C15H17N3OS [P-1] by r2SCAN+rVV10 shifted to the HSE06 gap → refractive index at long wavelengths 1.82, electronic permittivity 3.29, refractive index at 589 nm 1.88, birefringence at long wavelengths 0.502, birefringence at 589 nm 0.610, Abbe number 14
Ti2Ni2PdPtAl2 [P-4m2, #115] by r2SCAN meta-GGA → unscreened plasma energy of free electrons 4.04 eV, lowest plasmon 15.77 eV, sunlight absorbed by an opaque piece 47 %, daylight through a 10 nm film 26 %, width of hyperbolic range 0.00 eV, mean interband ε2 from 800 to 2500 nm 28
SrMgZn3 [P42/mmc, #131] by r2SCAN meta-GGA → shear modulus 18.3 GPa, Young's modulus 48.5 GPa, Poisson ratio 0.33, density 4.69 g/cm³, hydrostatic bulk modulus 46.4 GPa, universal anisotropy index 3.2
CsCeGeS4 [P21/m, #11] by HSE06 hybrid DFT → calculated band gap 3.3 eV
K2RuCl6 (potassium hexachlororuthenate(IV)) [C2/m, #12] by r2SCAN+rVV10 → formation energy -1.5 eV per atom
Na3Pb2TcO6 [C2/m, #12] by r2SCAN meta-GGA → formation energy -1.5 eV per atom
Y3InO [P1, #1] by r2SCAN+rVV10 → elastic constant (C45) 7.4 GPa, elastic constant (C46) -4.7 GPa, elastic constant (C56) 5.0 GPa
CuMg2TeO6 [P1] by r2SCAN+U → largest spin moment within a sphere 0.73 μB
TaRuAs [Pnma, #62] by r2SCAN meta-GGA → mean Bader charge (Ta) 1.32 e, mean Bader charge (Ru) -0.55 e, mean Bader charge (As) -0.77 e
SmNiSi3 [Cmmm, #65] by r2SCAN meta-GGA → shear modulus 92.9 GPa, Young's modulus 223 GPa, Poisson ratio 0.20, density 5.82 g/cm³, hydrostatic bulk modulus 124 GPa, universal anisotropy index 0.10
HfRh6In5 [Cmmm, #65] by r2SCAN meta-GGA → electrons per atom (filled shells, Hf 5d) 2.8, band centre from the Fermi level (filled shells, Hf 5d) -3.38 eV, electrons per atom (filled shells, Rh 4d) 8.5, band centre from the Fermi level (filled shells, Rh 4d) -2.67 eV, electrons per atom (filled shells, In 5s) 1.0, band centre from the Fermi level (filled shells, In 5s) -7.02 eV
SrAg2ZnAl [Imm2, #44] by r2SCAN meta-GGA (remark: metallic, and in good metals electrons carry most of the heat) → bulk over shear modulus 3.65, longitudinal sound speed 3.70 km/s, transverse sound speed 1.66 km/s, mean sound speed 1.87 km/s, Debye temperature 199 K, minimum lattice thermal conductivity 0.50 W/(m K)
Li2MnO2F [P-1] by r2SCAN+U → distance to the next valence band of its spin 0.03 eV
Ca2PdIn8 [P4/mmm, #123] by r2SCAN meta-GGA → width of hyperbolic range 0.00 eV, mean interband ε2 from 800 to 2500 nm 61
NaAg2Br2Cl [Cmc21, #36] by r2SCAN+rVV10 → volume 30 Å³ per atom
TlBaVO4 [Pnma] by r2SCAN shifted to the HSE06 gap → refractive index at 589 nm (along a) 2.13, refractive index at 589 nm (along b) 2.14, refractive index at 589 nm (along c) 2.11